Formula	System	Theory	Remark	Result
amorphous indium antimony oxide (In:Sb = 5:1 in atomic ratio) with interstitial hydrogen	-	DD-PBE0	a learned potential made the glass; not checked against measurements; leaves out levels buried in the valence band; some of its traps are shallow in r2SCAN, and may ionise in a larger cell	standard deviation over sites of the filled Kohn-Sham defect level (charge -1, as a hydroxyl beside two trapped electrons) 0.46 eV
the reaction CH3C(O)2CHC(CH3)O* → acac* + O* on Pt(111)	acac: acetylacetonate	RPBE//rev-vdW-DF2	-	activation barrier from the adsorbed reactant 0.76 eV